Calculated properties

Formula; Space group; Case; Method; Remark; Result
Mn2CoNiP2; P2_1/m; -; revPBE; -; net magnetic moment μ 0.9 μB per atom
CsHgSb; P6_3/mmc; substitutional Ge impurity at the Sb site, 1 in every 8 substituted; PW91; doubtful: the moment doesn't fit the electron count, so bands are partly filled on this k-mesh; "net spin magnetization integrated over the cell 0.557 μ_B; max. atomic spin moment m_s 0.127 μ_B"
Hf2ZrSnO8; I-42m; -; DFT (PBE); -; "orientationally averaged effective hole mass (harmonic average) 1.583 mₑ; maximum zone-centre phonon frequency ω_max of the modelled cell 689.0 cm⁻¹"
RbVCl3; P6_3/mmc; substitutional S impurity at the Cl site, 5.56% S doping; r2SCAN meta-GGA; doubtful; calculated largest energy gap near the Fermi level 0.793 eV
CaSrF4; R-3m; (11-20) face, film thickness 4.0 Å; HSE06@PBE; -; calculated band gap E_g 7.9 eV
Hf2Zr3NbN6; P3m1; substitutional vanadium impurity at the Nb site, 1 in every 4 substituted; r2SCAN meta-GGA; doubtful: it includes the strain energy of another functional's geometry; substitution energy 1.0 eV
Mo4Te5Se3; -; 2D form; r2SCAN meta-GGA; doubtful; ionization potential (IP) 5.2 eV
Al2InB3Sb6; Cm; -; r2SCAN+rVV10; doubtful: it includes the strain energy of another functional's geometry; heat of formation 0.3 eV per atom